Within DFT (r2SCAN), AgAl (No. 187) is found to have a silver 4d density of states at the Fermi energy per eV per silver atom of 0.047 and an aluminum 3p density of states at the Fermi energy per eV per aluminum atom of 0.22.
Rb<sub>2</sub>Sc<sub>2</sub>Sb<sub>2</sub>S (No. 139) was studied in r2SCAN+rVV10, where its scandium 3d density of states at the Fermi energy per eV per scandium atom equals 0.12, its antimony 5s density of states at the Fermi energy per eV per antimony atom equals 0.006, its antimony 5p density of states at the Fermi energy per eV per antimony atom equals 0.49 and its sulfur 3p density of states at the Fermi energy per eV per sulfur atom equals 0.064.
BaSr<sub>5</sub>Zn<sub>6</sub> (No. 65) was studied in DFT (r2SCAN), where its barium 5d density of states at the Fermi energy per eV per barium atom equals 0.90, its strontium 4d density of states at the Fermi energy per eV per strontium atom equals 0.76 and its zinc 3d density of states at the Fermi energy per eV per zinc atom equals 0.005.
Within DFT (r2SCAN), PtCu<sub>4</sub>Ga (No. 164) is found to have a platinum 5d density of states at the Fermi energy per eV per platinum atom of 0.33, a copper 3d density of states at the Fermi energy per eV per copper atom of 0.12, a gallium 4s density of states at the Fermi energy per eV per gallium atom of 0.082 and a gallium 4p density of states at the Fermi energy per eV per gallium atom of 0.43.
Within DFT (r2SCAN), TlCu4Se3 (P4/mmm) is found to have a thallium 6s density of states at the Fermi energy per eV per thallium atom of 0.034, a thallium 6p density of states at the Fermi energy per eV per thallium atom of 0.040, a copper 3d density of states at the Fermi energy per eV per copper atom of 0.29 and a selenium 4p density of states at the Fermi energy per eV per selenium atom of 0.49.
BaLaAg<sub>2</sub>Sb<sub>2</sub> (No. 164) was studied in r2SCAN+rVV10, where its barium 5d density of states at the Fermi energy per eV per barium atom equals 0.59, its lanthanum 5d density of states at the Fermi energy per eV per lanthanum atom equals 1.48, its lanthanum 4f density of states at the Fermi energy per eV per lanthanum atom equals 0.13, its silver 4d density of states at the Fermi energy per eV per silver atom equals 0.035, its antimony 5s density of states at the Fermi energy per eV per antimony atom equals 0.005 and its antimony 5p density of states at the Fermi energy per eV per antimony atom equals 0.13.
MnPd7Sb2As2 (I4/mmm) was studied in DFT (r2SCAN), where its manganese 3d density of states at the Fermi energy per eV per manganese atom equals 0.18, its palladium 4d density of states at the Fermi energy per eV per palladium atom equals 0.21, its antimony 5s density of states at the Fermi energy per eV per antimony atom equals 0.063, its antimony 5p density of states at the Fermi energy per eV per antimony atom equals 0.48, its arsenic 4s density of states at the Fermi energy per eV per arsenic atom equals 0.029 and its arsenic 4p density of states at the Fermi energy per eV per arsenic atom equals 0.48.
Within DFT (r2SCAN), LaPtGe<sub>2</sub> (No. 71) is found to have a lanthanum 5d density of states at the Fermi energy per eV per lanthanum atom of 0.37, a lanthanum 4f density of states at the Fermi energy per eV per lanthanum atom of 0.080, a platinum 5d density of states at the Fermi energy per eV per platinum atom of 0.16, a germanium 4s density of states at the Fermi energy per eV per germanium atom of 0.028 and a germanium 4p density of states at the Fermi energy per eV per germanium atom of 0.24.
PbGaTeO<sub>6</sub> (No. 163) was studied in DFT (r2SCAN), where its oxygen 2p density of states at the Fermi energy per eV per oxygen atom equals 0.21.
Within DFT (r2SCAN), Sc<sub>4</sub>SbPSe<sub>2</sub> (No. 10) is found to have a scandium 3d density of states at the Fermi energy per eV per scandium atom of 0.79, an antimony 5s density of states at the Fermi energy per eV per antimony atom of 0.004, an antimony 5p density of states at the Fermi energy per eV per antimony atom of 0.098, a phosphorus 3p density of states at the Fermi energy per eV per phosphorus atom of 0.052 and a selenium 4p density of states at the Fermi energy per eV per selenium atom of 0.072.
LaIr<sub>2</sub>GaGe (No. 129) was studied in DFT (r2SCAN), where its lanthanum 5d density of states at the Fermi energy per eV per lanthanum atom equals 0.72, its lanthanum 4f density of states at the Fermi energy per eV per lanthanum atom equals 0.11, its iridium 5d density of states at the Fermi energy per eV per iridium atom equals 0.44, its gallium 4s density of states at the Fermi energy per eV per gallium atom equals 0.063, its gallium 4p density of states at the Fermi energy per eV per gallium atom equals 0.62 and its germanium 4s density of states at the Fermi energy per eV per germanium atom equals 0.052.
Within r2SCAN+rVV10, Na<sub>2</sub>CuSb<sub>2</sub> (No. 12) is found to have a copper 3d density of states at the Fermi energy per eV per copper atom of 0.17, an antimony 5s density of states at the Fermi energy per eV per antimony atom of 0.017 and an antimony 5p density of states at the Fermi energy per eV per antimony atom of 0.56.